First-principles data

PBE0-D3(BJ)/SMD//B3LYP-D4 with 12 explicit outer waters predicts that the ligand exchange reaction [In(H₂O)₆]³⁺ + CHN₄⁻ → [In(CHN₄)(H₂O)₅]²⁺ + H₂O in water (ligand, in any protonation state: tetrazolate) (remark: the same calculation in ωB97M-V/SMD missed its lab check; the method's mean absolute error on like measurements is 2.2 log units) has a log10 of the binding constant at 25 °C of 4.4.
PBE0-D3(BJ)/SMD//B3LYP-D4 with no outer waters predicts that the conversion of aqueous [Cu(H₂O)₆]²⁺ to [Cu(CH₃O₃S)(H₂O)₅]⁺ by uptake of CH₃O₃S⁻ and loss of H₂O (ligand, in any protonation state: methanesulfonate) (remark: the same calculation in ωB97M-V/SMD missed its lab check; the method's mean absolute error on like measurements is 8.8 log units) has a log10 of the binding constant at 25 °C of 3.1.
PBE0-D3(BJ)/SMD//B3LYP-D4 with 12 explicit outer waters gives the solution equilibrium [Ru(H₂O)₆]^3+ + C₆H₁₂NO₄^- <=> [Ru(C₆H₁₂NO₄)(H₂O)₂]^2+ + 4 H₂O with water as the solvent (ligand, in any protonation state: bicinate) (remark: the same calculation in ωB97M-V/SMD missed its lab check; the method's mean absolute error on like measurements is 2.2 log units) a log10 of the binding constant at 25 °C of 19.7.
ωB97M-V/SMD//B3LYP-D4 with no outer waters gives the displacement of H₂O from [InF₄(H₂O)₂]⁻ by F⁻ to form [InF₅(H₂O)]²⁻ in water (remark: this method missed its lab check; the method's mean absolute error on like measurements is 8.1 log units) a log10 of the binding constant at 25 °C of 10.6 and a standard Gibbs energy of reaction at 25 °C of -60.6 kJ/mol.